{"compound": "Rb₂KInH₆", "space_group": "Fm3̄m", "method": "G0W0 with the Bethe-Salpeter equation (from r²SCAN)", "lowest direct exciton energy (G0W0+BSE) [eV]": 3.80, "calculated exciton binding energy E_b accounted for in the optical band gap [eV]": 0.66}
{"compound": "Ruddlesden–Popper antiperovskite Li₇O₂Br₃", "method": "G0W0 with the Bethe-Salpeter equation (from r²SCAN)", "lowest direct exciton energy (G0W0+BSE) [eV]": 6.73, "calculated exciton binding energy E_b accounted for in the optical band gap [eV]": 0.73}
{"compound": "alpha-B2O3", "space_group": "P3121", "method": "G0W0 with the Bethe-Salpeter equation (from r²SCAN)", "lowest direct exciton energy (G0W0+BSE) [eV]": 8.39, "calculated exciton binding energy E_b accounted for in the optical band gap [eV]": 2.16}
{"compound": "NaIn₄Br₅", "space_group": "Immm", "method": "G0W0 with the Wannier-Mott model (from r²SCAN)", "lowest direct exciton energy (G0W0+BSE) [eV]": 2.29}